Simulation summary

La2AgAu (P21/m)
functional: r2SCAN
formation enthalpy: -0.58 eV atom⁻¹

SAt₂O₆ (C2/c, #15)
functional: r2SCAN+rVV10
formation enthalpy: -0.82 eV atom⁻¹